Calculated properties

When amorphous oxide of tin and zinc, metal atomic ratio 2:1 is calculated with r2SCAN (remark: a learned potential made the glass; not checked against measurements), the share of O atoms with coordination number 2 is 2 %, the share of O atoms with coordination number 3 is 74 % and the share of O atoms with coordination number 4 is 24 %.
When amorphous indium gallium zinc oxide with In:Ga:Zn = 2:3:1 is calculated with r2SCAN (remark: a learned potential made the glass), the share of O atoms with coordination number 2 is 1 %, the share of O atoms with coordination number 3 is 64 %, the share of O atoms with coordination number 4 is 35 % and the share of O atoms with coordination number 5 is 0 %.